Computed values

La2Ni4GeP3 [P4mm] was studied in r2SCAN, where its states at the Fermi level per eV per atom of its element (La 5d) equals 0.46, its states at the Fermi level per eV per atom of its element (La 4f) equals 0.092, its states at the Fermi level per eV per atom of its element (Ni 3d) equals 0.52, its states at the Fermi level per eV per atom of its element (Ge 4s) equals 0.036, its states at the Fermi level per eV per atom of its element (Ge 4p) equals 0.33 and its states at the Fermi level per eV per atom of its element (P 3p) equals 0.22.